Computed values

single Ru adatom at a densely packed step edge of Rh(100) / DFT-PBEsol (remark: the same calculation in r2SCAN+rVV10 missed its lab check on metal adatoms; functionals disagree on its spin) / atomic adsorption energy at the ascending step edge, relative to the free atom (negative if bound): -6.805 eV
single Ag adatom at a densely packed step edge of Mo(110) / RPBE (remark: the same calculation in r2SCAN+rVV10 missed its lab check on metal adatoms) / atomic adsorption energy at the ascending step edge, relative to the free atom (negative if bound): -2.506 eV
a single Cu adatom at a B step (with a triangular microfacet), with Ni in every second site of its edge, of Cu(111) / r2SCAN+rVV10 (remark: this method missed its lab check on metal adatoms; the added element's arrangement is assumed) / atomic adsorption energy at the ascending step edge, relative to the free atom (negative if bound): -3.914 eV
Ir/Ir(111), single adatom at an A-type step with alternating Ir and W edge atoms / DFT-PBEsol (remark: the same calculation in r2SCAN+rVV10 missed its lab check on metal adatoms; the added element's arrangement is assumed) / atomic adsorption energy at the ascending step edge, relative to the free atom (negative if bound): -8.233 eV